DFT results

When Fe$_{28}$Ga$_5$Te$_8$ in No. 83 is calculated with r2SCAN, the ΔH$_f$ is 0.0 eV atom⁻¹.
We ran r2SCAN on a (10-10)-oriented MnAuS$_2$ surface in No. 194 and found that its γ$_{surf}$ is 0.3 J/m².
When orthorhombic BaI$_2$ is calculated with r2SCAN, the magnetization M is 0.0 Bohr magnetons per atom.
We ran r2SCAN on the (111) surface of NdThCN in P4/nmm and found that its WF is 2.3 eV.